First-principles data

Q: What does PBEsol give for the (001) surface of Ni2Pt [#141] (film thickness 11.0 Å)?
A: The DOS within ~0.2 eV of E_F is 1.509 states/eV per atom, the spin polarization near the Fermi level is -62.58 % and the maximum local spin moment is 0.799 μ_B.

Q: What does r2SCAN give for the (010) surface of tellurium dioxide (TeO2) [#43] (film thickness 10.6 Å)?
A: The specific surface energy is 0.48 J m⁻².

Task: estimate the revTPSS result for an In-for-Be substitution in bromellite (beryllium oxide) (on 1 of 18 sublattice sites) (remark: doubtful: the moment doesn't fit the electron count, so bands are partly filled on this k-mesh).
Answer: total spin moment m_s of the cell 0.780 μ_B and maximum local spin moment 0.216 μ_B

Task: estimate the PBEsol result for a Eu-for-La substitution in delafossite CuLaO2 [#166] (Eu doping level: 12.5%).
Answer: total spin moment m_s of the cell 6 μ_B and maximum local spin moment 6.178 μ_B

Q: What does PBEsol give for the (100) surface of TiFePt2 [I4/mmm] (3.8 Å film) (remark: doubtful)?
A: The total magnetic moment per atom is 0.55 μ_B/atom.

Task: estimate the HSE06 result for Nb4Sr5O15 [#164].
Answer: lattice constant a 5.655 Å, cell parameter along the c axis 11.50 Å, volumetric mass density 5.473 g/cm^3, mean NN distance 2.047 Å and mean separation ⟨d⟩ between niobium and its 3 closest neighbors 1.879 Å
As measured, Nb4Sr5O15 (phase not stated) has a density of 5.49 g/cm³ (from XRD lattice parameters).

Task: estimate the PET-MAD-S 1.6 (machine-learned potential) result for Al2YLa [#123].
Answer: enthalpy of formation -0.42 eV/atom

Q: What does r2SCAN give for a slab cut parallel to the (001) plane of diyttrium carbide (Y2C) (~8 Å thick, outermost Y replaced by Sc)?
A: The WF is 2.86 eV.

Q: What does HSE06+D3 give for an atomically thin sheet of VTe2H [#160] (number of layers: 2)?
A: The thickness between the outermost atoms is 10.94 Å and the avg. interlayer spacing is 7.267 Å.

Q: What does vdW-DF-cx give for the (001) surface of Ca3FeN3 [Cmcm] (12.4 Å film)?
A: The WF is 3.07 eV.

Q: What does r2SCAN give for In2HgAgPd4Sc8 [#10]?
A: The cell volume per atom is 19.7 Å3/atom.

Q: What does HSE06 give for a slab cut parallel to the (100) plane of Au3Mn (~8 Å thick, outermost Au replaced by Pd)?
A: The DOS within ~0.2 eV of E_F is 0.269 states/eV per atom, the spin polarization near the Fermi level is -4.38 % and the maximum local spin moment is 4.607 μ_B.

Task: estimate the r2SCANh result for Ag3SbF12 [#2].
Answer: theoretical width of the largest electronic gap close to E_F 1.975 eV and theoretical energy of the lowest unoccupied state relative to the highest occupied state 0.132 eV

Q: What does rev-vdW-DF2 give for the (110) surface of Ga2AuRhSr [#129] (film thickness 8.7 Å)?
A: The WF is 3.90 eV.

Q: What does r2SCAN give for a Ge-for-Ga substitution (8-fold site) in Al4Ga3Ba [#123] (on 1 of 24 sublattice sites)?
A: The substitutional energy is 0.30 eV.

Task: estimate the r2SCAN result for a neutral S-site vacancy in ordered Sr0.5Ca0.5S0.5Se0.5 [#160] (28-atom supercell, elemental reference states).
Answer: energy of formation 5.40 eV

Q: What does PBEsol give for the (001) surface of Pd6PtMo2 [#12] (film thickness 11.6 Å)?
A: The theoretical VBM–CBM gap is 0.00 eV.

Q: What does r2SCAN+SOC give for a Ti-for-Hf substitution in Zr7Hf2 [#189] (on 1 of 6 sublattice sites)?
A: The DOS within ~0.4 eV of E_F is 1.048 states/eV per atom.

Task: estimate the HISS result for the (11-20) surface of Zn4AuHf [#191] (film thickness 4.3 Å).
Answer: theoretical VBM–CBM gap 0.00 eV

Task: estimate the PBEsol result for the (11-20) surface of CuCoSr2P2 [#187] (film thickness 3.9 Å).
Answer: specific surface energy 1.08 J m⁻²

Q: What does r2SCAN+D3(BJ) give for an atomically thin sheet of TaHfSe2Te2 [#8] (number of layers: 3)?
A: The mean NN distance is 2.681 Å, the thickness between the outermost atoms is 16.50 Å and the avg. interlayer spacing is 6.547 Å.

Q: What does AM05 give for AlKSeTe [#24]?
A: The theoretical VBM–CBM gap is 2.50 eV.

Task: estimate the r2SCAN+rVV10 result for a neutral Fe-site vacancy in ZrFeF6 [#225] (32-atom supercell).
Answer: total spin moment m_s of the cell 14 μ_B and maximum local spin moment 4.032 μ_B

Q: What does HISS give for Al2PdLa2 [#12]?
A: The theoretical VBM–CBM gap is 0.00 eV.